CrRh2 (Cmcm), (010) surface, 20.5 Å film
functional: HSE12s
remark: doubtful: the cells may be in different spin or electronic states, so their differences needn't come from the stated change
workfunction: 4.80 eV

triclinic Ag2As5Ge4P (P1)
functional: PBEsol
cell volume per atom: 23.2 Å³ per atom

trigonal AlAsIn2N2 (P3m1), neutral interstitial hydrogen, supercell size: 24 atoms
functional: OFR2
average DOS within approximately ±0.4 eV of the Fermi level: 0.096 states/eV per atom

tetragonal Cr2InSe4 (I41/amd), substitutional zinc impurity at the indium site, 1 in every 4 substituted
functional: HISS
average DOS within approximately ±0.4 eV of the Fermi level: 0.120 states/eV per atom
spin polarization near EF: 98.59 %
cell spin magnetic moment: 27 μ_B
largest atomic spin magnetic moment: 3.619 μ_B